DFT results

Compound & Space group & System & Method & Remark & Result \\
\hline
substrate-free Hf$_{0.5}$Zr$_{0.5}$O$_{2}$ film with a thickness of 8 cation layers, cut parallel to the (011) plane of the polar Pca21 crystal & - & polar axis c, Hf and Zr in alternate planes, at -1.5% biaxial strain, with 1 × (OH⁻ added on the positive face and H⁺ added on the negative face) per 36 Å² cell & PBEsol on r2SCAN+rVV10 geometries & not checked against measurements; the bare film is only metastable & energy change from the bare film (per pair of charges put on the faces, taking up H2O, negative if favorable) -2.894 eV \\
romarchite (SnO) & - & substitutional In impurity at the Sn site complexed with a substitutional Y impurity at the Sn site, charge 0, atom: O with 3 Sn at 2.20 to 2.21 Å and 1 In at 2.34 Å, 2.3 Å from the defect & HSE06 ΔSCF on r2SCAN geometries & such values missed their lab check & core-level O 1s binding-energy shift (relative to the perfect crystal) -0.14 eV \\
Rh & Fm-3m & random distribution of W on the Rh sublattice, 2.9 per 100 lattice sites & DFT (PBEsol) & - & density 12.9 g/cm³; volume change from the perfect crystal with as many sites (uncertain by 0.5 points or more) 0.4 % \\
Ti(CH$_{3}$)$_{3}$I + Al(CH$_{3}$)$_{3}$ → Ti(CH$_{3}$)$_{4}$ + Al(CH$_{3}$)$_{2}$I (gas-phase ligand exchange) & - & - & collision-limit rate theory on PW6B95-D3(BJ)//ωB97X-D3(BJ) & not checked against measurements; no saddle was found, and the real rate may be far lower & log10 of an upper bound on the rate constant in cm³ molecule⁻¹ s⁻¹ (100 °C, high-pressure limit) -13.8; log10 of an upper bound on the rate constant in cm³ molecule⁻¹ s⁻¹ (200 °C, high-pressure limit) -12.8; log10 of an upper bound on the rate constant in cm³ molecule⁻¹ s⁻¹ (300 °C, high-pressure limit) -12.1; log10 of an upper bound on the rate constant in cm³ molecule⁻¹ s⁻¹ (400 °C, high-pressure limit) -11.7 \\